Computed values

| crystal | space group | case | theory | mean separation of the defect's carbon atom from 3 neighbouring aluminum atoms [angstrom] |
|---|---|---|---|---|
| alpha-Al2O3 | R-3c | C on O's site next to interstitial Cu, charge -1, C1 symmetry | PBEsol at r2SCAN's lattice | 1.890 |